compound & space group & system & theory & remark & magnetic moment [Bohr magnetons per atom] \\
\hline
Ag2Cr2SnS6 & C2/m & (110) surface, 10.3 Å film & HSE06 & - & 0.5 \\
L10 FeNi & P4/mmm & (110) surface, 7.0 Å film & PBEsol & - & 1.7 \\
chromium nickel nitride CrNiN$_{2}$ & I-42d & (110) slab, 7.6 Å film & r2SCAN & doubtful & 0.0 \\
CoO & P63mc & - & HISS & not the ground state & 1.5 \\